DFT results

Hafnium-site osmium (Os(Hf)) in monoclinic hafnium oxide (#14) (charge +3, spin 1/2, about C1 symmetry, nucleus: Hf with 7 O at 2.03 to 2.27 Å, 3.46 Å from the atom with the most spin) was studied in r2SCAN on HSE06 geometries (remark: hardly checked against measurements for such a metal; the isotropic part lacks core polarization), where its ¹⁷⁷Hf Fermi contact hyperfine interaction equals 16.8 MHz and its axial part (A∥ − A_iso)/2 of the ¹⁷⁷Hf hyperfine tensor equals 1.96 MHz.